Q: What does PBEsol give for Ca4Au2BiP in P2/m, monoclinic?
A: The lowest optical phonon at the zone centre (negative if imaginary) is 36.01 cm⁻¹.

Task: estimate the AM05 result for W2Pt in I4/mcm.
Answer: lowest optical phonon at the zone centre (negative if imaginary) 83.40 cm⁻¹

Task: estimate the PBEsol result for RaMgPH in P3m1 (+0.5% biaxial strain in the (0001) plane).
Answer: lowest optical phonon at the zone centre (negative if imaginary) 124.7 cm⁻¹, mean electronic relative permittivity 7.994, long-wavelength refractive index (mean over directions) 2.827 and birefringence (extraordinary less ordinary index) -0.086

Q: What does r2SCAN give for La2CoNiO6 in R-3, rhombohedral (under +2.4% shear between [11-20] and [1-100])?
A: The lowest optical phonon at the zone centre (negative if imaginary) is 68.80 cm⁻¹.

Task: estimate the r2SCAN result for β-PbO2 (ε_biax = +1.5% in the (110) plane, all other strains zero).
Answer: lowest optical phonon at the zone centre (negative if imaginary) 74.63 cm⁻¹

Task: estimate the BLYP result for TiPtCu2 in P4/mmm, tetragonal.
Answer: lowest optical phonon at the zone centre (negative if imaginary) 73.23 cm⁻¹

Q: What does SevenNet-0 (machine-learned potential) give for Sr2Sc2O5 in C2/m?
A: The lowest optical phonon at the zone centre (negative if imaginary) is 97.60 cm⁻¹.

Task: estimate the PBEsol result for ordered InP0.8Sb0.2 in R3m, rhombohedral.
Answer: lowest optical phonon at the zone centre (negative if imaginary) 28.18 cm⁻¹

Q: What does HSE06 give for Ca3SiO5 in P-43m, cubic?
A: The lowest optical phonon at the zone centre (negative if imaginary) is 148.6 cm⁻¹.

Task: estimate the PET-MAD-S 1.6 (machine-learned potential) result for SnSi5 in P3m1.
Answer: lowest optical phonon at the zone centre (negative if imaginary) 69.01 cm⁻¹, mean lattice thermal conductivity at 300 K 43.74 W/(m K), lattice thermal conductivity across the c axis at 300 K 54.47 W/(m K), lattice thermal conductivity along the c axis at 300 K 22.27 W/(m K) and mean lattice thermal conductivity at 300 K with a single isotope of each element 48.19 W/(m K)

Task: estimate the r2SCAN result for Cu2HgSnS4 in I-42m, tetragonal.
Answer: lowest optical phonon at the zone centre (negative if imaginary) 44.48 cm⁻¹

Task: estimate the LDA result for ScAgCd2 in Fm-3m, cubic (using the ScAgZn2 cell parameters).
Answer: lowest optical phonon at the zone centre (negative if imaginary) 169.8 cm⁻¹

Q: What does r2SCAN give for ordered MgS0.5Se0.5 in I-42d, tetragonal?
A: The lowest optical phonon at the zone centre (negative if imaginary) is 96.58 cm⁻¹, the mean lattice thermal conductivity at 300 K is 13.80 W/(m K), the lattice thermal conductivity across the c axis at 300 K is 13.72 W/(m K), the lattice thermal conductivity along the c axis at 300 K is 13.97 W/(m K) and the mean lattice thermal conductivity at 300 K with a single isotope of each element is 14.52 W/(m K).

Task: estimate the HSE06 result for Pt3Al in Pm-3m (-0.75% uniaxial strain along [111]).
Answer: lowest optical phonon at the zone centre (negative if imaginary) 104.5 cm⁻¹

Task: estimate the PBEsol result for In2SiO in R-3m, rhombohedral.
Answer: lowest optical phonon at the zone centre (negative if imaginary) 42.17 cm⁻¹

Task: estimate the PBEsol result for TlPbTeCl in R3m, rhombohedral.
Answer: lowest optical phonon at the zone centre (negative if imaginary) 41.52 cm⁻¹